Computed values

clean 2×1-reconstructed Si(001) surface, band of the As-H stretch of AsH2 bonded to Si (the higher in wavenumber of 2 such; one mode per cell) at the reacting site after the step AsH3(g) → AsH2* + H* (at the two atoms of one dimer (bare Si and bare C)), lateral cell size 2.4 nm² by GGA-PBEsol (remark: the product may have lower forms) → wave number (harmonic) 2108 cm-1